Simulation summary

rhombohedral Ga2In3B2P7 (R3m, no. 160) was studied in HSE06 hybrid DFT, where its calculated direct band gap equals 0.519 eV.
Within DFT (PBEsol), pyrite-type zinc peroxide ((001) in-plane biaxial strain of -1.5%) is found to have a calculated direct band gap of 2.331 eV.
Within HSE06 hybrid DFT, NaSe (R3m) (on the lattice of NaS) is found to have a calculated direct band gap of 1.323 eV.
Within evGW@r2SCAN, tetragonal Cd4SSeTe2 (P-42m, no. 111) is found to have a calculated direct band gap of 1.421 eV.